Compound, Space group, System, Theory, Remark, Theoretical band gap [eV], observed
Al3As2InSb2, "R3m, no. 160", -, LAK, -, 1.13, -
Lu2TeH4, R-3m, -, ωB97X, -, 6.01, -
BiInLi2Te4, "P2/m, no. 10", -, HISS+SOC, -, 0.39, -
bismuth oxyselenide (Bi2O2Se), "I4/mmm, no. 139", under 2.5 GPa pressure, HSE06, -, 1.27, -
Pb5S2Se2Te, "R3m, no. 160", -, HSE06, -, 0.84, -
K2YBiSe3S, Pm, -, DD-PBE0, -, 2.82, -
SnGeSe4, C2, -, DD-r²SCANH, -, 2.43, -
NiSe2, P-3m1, -2.4% biaxial strain in the (0001) plane, r²SCAN+rVV10, -, 0.00, -
GeLiNaSe4Zn, "Pc, no. 7", -, DD-r²SCANH, -, 3.38, -
PSeYZr, "R3m, no. 160", -, LDA, -, 0.00, -
LaRhGa3, I4mm, on the lattice of LaRhSi3, PBEsol, -, 0.00, -
SSr3Te2, "I4/mmm, no. 139", -, MVS, -, 2.47, -
CaCuO2, "C2/m, no. 12", using the CaAuO2 cell parameters, vdW-DF3-opt1, -, 0.42, unstrained CaCuO2 (P4/mmm): band gap 1.5 eV
ZB gallium monoarsenide, -, "+2% biaxial strain in (110), no Poisson relaxation", PBEsol, doubtful: the gap is so narrow that the bands may be crossed or inverted, 0.04, "unstrained GaAs (cubic, F-43m): band gap 1.4 eV (298 K)"
Sc2S, P-3m1, +1.2% uniaxial strain along [1-100], PBEsol, -, 0.00, -
CsH2P, "Imm2, no. 44", -, GW (G0W0@r²SCAN), -, 4.13, -